compound, symmetry, system, functional, remark, defect formation energy [eV]
Sr4RuGaO8, "Cmmm, orthorhombic", "V_Sr⁰ center (site 2 of 2), supercell size: 28 atoms, reference: pure elements", SevenNet-0 (machine-learned potential), not the ground state, 6.49